## the reaction CH3CH2OH* → CH3CHOH* + H* on Ru(0001) precovered with 3.1 Me-amd per nm², 1.59 nm² cell, Me-amd: N,N'-dimethylacetamidinate
rev-vdW-DF2 results
breaking C-H bond distance at the TS: 1.54 angstrom
ν‡ (magnitude of the imaginary frequency, fixed slab): 952 1/cm
net charge on the adsorbate at the saddle point (Bader partitioning): -0.26 e
zero-point energy correction to the forward activation energy: -0.18 eV